Calculated properties

* single Ta adatom on free-standing pristine monolayer 1H-MoS<sub>2</sub> under 2% biaxial tensile strain: HSE06+rVV10 on r²SCAN+rVV10 geometries (remark: not checked against measurements; a trap on the path costs more to leave; this method shows no barrier at that structure) permeation barrier across the sheet, referenced to the landing site -0.13 eV
* Mg adatom on free-standing O-doped 1H-MoTe<sub>2</sub> monolayer (one upper-face Te replaced by O): r²SCAN+rVV10 (remark: not checked against measurements) energy barrier for penetration through the sheet from above, measured from the landing site 2.69 eV, penetration barrier from below, relative to the landing site 1.66 eV
* one Cl guest atom on free-standing monolayer 1H-WSe<sub>2</sub> with a top-and-bottom pair of V_Se (closest possible): r²SCAN+rVV10 (remark: r2SCAN+rVV10 missed the one such barrier measured; bonds of the sheet break open) activation energy for crossing the sheet from the site where it lands 3.21 eV, energy of the penetration transition state with respect to the isolated atom -0.04 eV, relative energy at the transition state for passing through the sheet (reference ½ Cl<sub>2</sub>) 1.25 eV, energy relative to an adatom on the pristine sheet, at the transition state for passing through 0.92 eV
* one silicon atom on free-standing single-layer hexagonal BN containing a single boron vacancy: RPBE-D3(0) on r²SCAN+rVV10 geometries (remark: r2SCAN+rVV10 missed the one such barrier measured; only between two bound sites, not for getting free; leaving the opening costs more; partly strain, at r2SCAN+rVV10's lattice constant) activation energy for crossing the sheet from the site where it lands 2.34 eV
* single Ta adatom on free-standing pristine monolayer 1H-WSe<sub>2</sub> under 6% biaxial tensile strain: RPBE on r²SCAN+rVV10 geometries (remark: not checked against measurements; a trap on the path costs more to leave; this method shows no barrier at that structure) permeation barrier across the sheet, referenced to the landing site -0.02 eV